According to PBE, GdMgZn (space group P-62m, #189) has a bulk modulus of 50 GPa.

According to r2SCAN, Ag<sub>4</sub>BaCs (space group P6/mmm, #191) (nonmagnetic calculation) has a bulk modulus of 25 GPa.

At the r2SCAN level, CuS<sub>3</sub>Ta (space group Pnma, #62) shows a bulk modulus of 24 GPa.

At the r2SCAN level, AgO<sub>4</sub>VZn (space group Pc, #7) shows a bulk modulus of 55 GPa.